r2SCAN+rVV10 gives Ge$_{3}$Ni$_{5}$Pt$_{3}$Si$_{5}$ (Cm) a density of states N(E) averaged over approximately E$_{F}$ ± 0.4 eV of 0.302 states/eV per atom.